Computed values

RhPS (space group Pmn21) by HSE06 hybrid DFT => calculated Eg^dir 2.40 eV